When Ru substituting for Sc at the Σ3 (112)[1-10] symmetric tilt grain boundary in L12 Al3Sc (most stable site, one solute atom per 1.64 nm²) is calculated with r²SCAN, the minimum Ru-Al distance from the solute is 2.56 Å and the V_Voronoi of the Ru solute is 14.8 Å^3.

When the band of the O-H stretch of hydrogen-bonded OH bonded to two Al and Zn (the higher in wavenumber of 2 such; one mode per cell) at the reacting site after the step O-SiMe3* + ZnEt2 → O-ZnEt* + SiMe3Et (earlier: SiMe3(NMe2) binds at O-H and loses NMe2 as HNMe2) on hydroxylated α-Al2O3(0001), with 15.3 bridging OH per nm² (1.4 nm² cell) is calculated with r2SCAN+rVV10 (remark: not checked against measurements; the product may have lower forms), the IR intensity per cell from the dynamic dipole normal to the surface is 0.6 km/mol.

When the surface reaction Co(CO)4(a) → Co(CO)3(a) + CO(a) on Si-terminated CoSi2(111) with Cl preadsorbed at 8.1 atoms nm⁻² (1.12 nm² surface supercell) is calculated with RPBE//rev-vdW-DF2 (remark: the surface itself rearranges), the transition-state energy relative to the gas-phase reactant is 1.56 eV.

We ran PBEsol on r2SCAN geometries on an extra Ca atom in amorphous La2O3 (charge +2, mean over cells) (remark: not checked against measurements; a learned potential made the glass; a lower path may be missing) and found that its E_m for migration 10 Å away from the lowest-energy site is 4.05 eV.

We ran transition-state theory on RPBE//r2SCAN+rVV10 on the reaction Si2H5* → SiH2* + SiH3* (decomposition of an adsorbed fragment; the group's SiH3 moves to a surface Ge atom that is bonded to its site, and its Si atom bonds to a surface Ge atom that is bonded to its site) at neighbouring atoms of two dimers in one row (Ge-Si2H5 and Ge-H) on otherwise clean Ge(001)-(2×1) surface (surface cell area 2.56 nm²) (remark: r2SCAN+rVV10 missed its lab check on barriers; a state with two lone dangling bonds may have a lower, spin-polarized form) and found that its log10 of the rate coefficient for crossing the barrier, in s⁻¹, at 300 °C is 7.3, its log10 of the rate coefficient for crossing the barrier, in s⁻¹, at 400 °C is 8.1 and its log10 of the rate coefficient for crossing the barrier, in s⁻¹, at 500 °C is 8.8.

We ran rev-vdW-DF2//r2SCAN+rVV10 on MeOH adsorbed on bare rutile GeO2(110) (coverage 0.93 per nm², intact) (remark: depends on the slab's thickness) and found that its adsorbate binding energy E_b (more negative = stronger binding) is -1.52 eV.

When a rhenium substitutional on titanium (ReTi) in rutile (titanium dioxide) (μ_tot(q = +2) = 1 μB, μ_tot(q = +1) = 2 μB, q = +1 in a metastable atomic configuration) is calculated with HSE06 (remark: depends on the cell's size; such energies were too low in their lab check), the E_em^vert (e⁻ capture, initial q = +2) is 0.35 eV and the optical ionization energy (vertical) for electron detrapping from charge +1 is 2.08 eV.

When gaseous MoCl2(NCMe)2 (name: bis(acetonitrile)dichloromolybdenum) is calculated with binary-encounter-Bethe (BEB) theory on G0W0 levels//ωB97X-D3(BJ) (remark: not checked against measurements), the 8 eV total electron ionisation (EI) cross-section is 0.394 Å², the 10 eV total electron ionisation (EI) cross-section is 1.53 Å², the 12 eV total electron ionisation (EI) cross-section is 4.04 Å², the 15 eV total electron ionisation (EI) cross-section is 7.86 Å², the 20 eV total electron ionisation (EI) cross-section is 14.0 Å² and the 30 eV total electron ionisation (EI) cross-section is 22.2 Å².

We ran r²SCAN on a Zn atom (bonded to 5 O; 3.38 Å from the defect) at an O vacancy with one H 2.3 Å away (charge -1; as H on metal; the missing O was bonded to 1 Ga and 3 Zn; the metals nearest to the vacant site are Zn at 1.3 Å, Ga at 1.5 Å, Zn at 2.0 Å, Zn at 2.4 Å and Zn at 3.5 Å) in amorphous oxide of Ga and Zn in the atomic ratio 1:5 (remark: not checked against measurements; a learned potential made the glass; metals trap two of the electrons, and in HSE06 such forms are almost never as stable as charge +1; without the cell's charged background, about 0.2 eV higher per unit of positive charge; with the core hole its sign may differ) and found that its initial-state ΔBE(Zn 1s) vs. the Zn mean in the defect-free film is 0.09 eV and its initial-state Zn 1s core-level shift (CLS) from the same atom's binding energy in the pristine structure is 0.15 eV.

When the addition WOF4(g) + HF(g) → W(OH)F5(g) is calculated with transition-state theory with Eckart tunneling on PBE0-D3(BJ)//ωB97X-D3(BJ) (ωB97X-V for some structures) (remark: not checked against measurements; may be far slower at low pressure), the log10 k at 100 °C (high-pressure limit, k in cm³ molecule⁻¹ s⁻¹) is -21.1, the log10 k at 200 °C (high-pressure limit, k in cm³ molecule⁻¹ s⁻¹) is -19.4, the log10 k at 300 °C (high-pressure limit, k in cm³ molecule⁻¹ s⁻¹) is -18.3 and the log10 k at 400 °C (high-pressure limit, k in cm³ molecule⁻¹ s⁻¹) is -17.5.

When gaseous ZrF4(NH3) (name: amminetetrafluorozirconium) is calculated with binary-encounter-Bethe (BEB) theory on G0W0 levels//ωB97X-D3(BJ) (remark: not checked against measurements), the maximum total EI cross section is 11.6 Å² and the incident electron energy at maximum ionization cross section is 106 eV.

We ran transition-state theory on HSE06-D3(BJ)//r2SCAN+rVV10 on the ligand transfer F* + SiCl3(CH3) → Cl* + SiFCl2(CH3), which hands Cl to a top Sc atom (originally bonded to 5 F) on ScF3(100) surface at its five-coordinated site (surface unit cell of 1.62 nm²) (remark: r2SCAN+rVV10 missed its lab check on barriers; the barrier may be largely the molecule's release from another site) and found that its log10 of the pseudo-first-order rate constant in s⁻¹ per free site, from the gas at 1 Torr and 250 °C is 3.8, its log10 of the pseudo-first-order rate constant in s⁻¹ per free site, from the gas at 1 Torr and 350 °C is 3.2, its log10 of the rate coefficient in s⁻¹ for crossing the activation barrier from the adsorbed state, 150 °C is 7.6, its log10 of the rate coefficient in s⁻¹ for crossing the activation barrier from the adsorbed state, 250 °C is 8.4 and its log10 of the rate coefficient in s⁻¹ for crossing the activation barrier from the adsorbed state, 350 °C is 9.0.